{"formula": "β-Ga2O3 (C2/m) with Sn on 1.67% of the Ga sites (6.3×10²⁰ cm⁻³)", "case": "periodic array of neutral dopants, site beside 6 O, at the undoped r2SCAN lattice, site symmetry m, no spin-orbit coupling", "xc": "TASK on r2SCAN geometries", "remark": "the same calculation in HSE06 missed its lab check", "optical mass for E ∥ a in the rigid-band model of the undoped crystal at matched electron density [m_e]": 0.421, "b-axis optical mass m*_opt (undoped host, rigid bands, same electron concentration) [m_e]": 0.403, "rigid-band optical effective mass of the undoped host along c* at the same electron density [m_e]": 0.396}